Compound  Symmetry  Method  Maximum magnetic moment on an individual atom [μB]  Spontaneous magnetization [T]  Ferromagnetic stabilization energy relative to the lowest competing magnetic order [meV per magnetic atom]  experiment
MnS₂ (manganese disulphide)  Pnnm  r²SCAN+rVV10  4.21  0.00  -140  MnS2 (Pa-3): ordered moment = 5 μB (for Mn, 4.2 K)